| Formula | Symmetry | Case | Theory | E_vac − E_CBM [eV] |
|---|---|---|---|---|
| ordered HgS0.5Se0.5 | I-42d | (110) surface plane, slab thickness = 12.7 Å | DFT-PBEsol | 5.04 |